Formula, Symmetry, System, Functional, Energy difference ΔE with respect to the unstrained lattice [meV per atom], Average in-plane stress (tensile positive) [GPa]
GaIn3Te4, "I422, No. 97", +3% biaxial strain in the (110) plane, PET-MAD-S 1.6 (machine-learned potential), 8.507, 1.339